First-principles data

Calculations on monoclinic Ag6 Al3 Mg1 (space group P2_1/m, #11) with DFT (r2SCAN) yield an average QTAIM charge of Mg of 1.57 e, an average QTAIM charge of Ag of -0.80 e and an average QTAIM charge of Al of 1.08 e. Calculations on monoclinic Cl5 K1 Pb1 Sn1 (space group C2/c, #15) with r2SCAN+rVV10 yield an average QTAIM charge of K of 0.88 e, an average QTAIM charge of Pb of 1.32 e, an average QTAIM charge of Sn of 1.30 e and an average QTAIM charge of Cl of -0.70 e.